The etch step (*Si)2SiF2 + HCl(g) → (*Si)SiClF2 + *SiH (HCl breaking the Si-Si back bond; once the site has reacted with 1 F2) on (2×1)-reconstructed Si(100) surface with each dimer atom capped by a single F (in-plane cell area of 1.18 nm²) was studied in rev-vdW-DF2//r²SCAN+rVV10 (remark: not checked against measurements), where its adsorption energy E_ads before reaction (negative = exothermic) equals -0.18 eV and its product energy relative to the separated reactants equals -0.68 eV.
The etch step (*O)2SiF2 + CH3F(g) → (*O)SiF3 + *OCH3 (CH3F breaking the Si-O back bond; once the site has reacted with 1 HF) on α-cristobalite SiO2(101) slab terminated with F at an areal density of 4.9 nm⁻² (in-plane cell area of 1.63 nm²) was studied in r²SCAN+rVV10 (remark: not checked against measurements), where its adsorption energy E_ads before reaction (negative = exothermic) equals -0.30 eV, its product energy relative to the separated reactants equals -0.38 eV and its ΔEr for the best of the sites examined (separated reactants to product) equals -0.49 eV.